Calculated properties

When the band of the O-H stretch of weakly hydrogen-bonded OH bonded to Si (one mode per cell) at the reacting site after the step O-H* + O-Hf(NEtMe)3* → (O)2Hf(NEtMe)2* + HNEtMe (earlier: Hf(NEtMe)4 binds at O-H and loses NEtMe as HNEtMe) on amorphous SiO2 slab bearing 4.1 OH per square nanometer of surface (simulation cell of 1.5 nm²) is calculated with DFT-PBEsol (remark: not checked against measurements; one small patch, and a learned potential made the glass; the product may have lower forms), the IR band intensity per simulation cell (electric field along the surface normal) is 0.0 km/mol.